Computed values

## Ti$_3$IrSi$_4$ (space group No. 6), uniaxial strain ∥ [100]: -2.25%
DFT-LDA results
average DOS within approximately ±0.2 eV of the Fermi level: 0.600 states/eV per atom
energy difference ΔE with respect to the unstrained lattice: 5.553 meV per atom
stress along the uniaxial loading direction (positive for tension): -5.637 GPa

## lutetium disilicide (space group No. 191), (0001) biaxial strain, ε = +1.5%
DFT (r2SCAN) results
average DOS within approximately ±0.2 eV of the Fermi level: 0.519 states/eV per atom
average Fermi velocity: 7.367 10⁵ m/s
energy difference ΔE with respect to the unstrained lattice: 5.275 meV per atom
average in-plane normal stress (+ tensile, − compressive): 3.054 GPa